{"compound": "Ru10SiGe", "space_group": "No. 12", "method": "mBEEF", "remark": "doubtful: it includes the strain energy of another functional's geometry", "formation energy referenced to the Cmmm phases of Ru5Ge and Ru5Si [meV atom⁻¹]": 1.820}